Simulation summary

| formula | symmetry | theory | mixing enthalpy with respect to P-1 Lu3CuO6 and P-1 Sc3CuO6 [meV/atom] |
|---|---|---|---|
| Lu2ScCuO6 | #2 | HSE06 | -8.359 |